Computed values

Within DFT-r2SCAN, BeSiN2 [P212121, orthorhombic] is found to have a bulk modulus of 224 GPa.

Within DFT-r2SCAN, Ta4GaC3 [P63/mmc, hexagonal] is found to have a bulk modulus of 254 GPa.